DFT results

| crystal | space group | functional | remark | E_hull [meV/atom] | D_calc [g/cc] |
|---|---|---|---|---|---|
| C12H34N2Nd2O26P4 | P-1 | r²SCAN+rVV10 | 4f levels left out | 138 | 2.28 |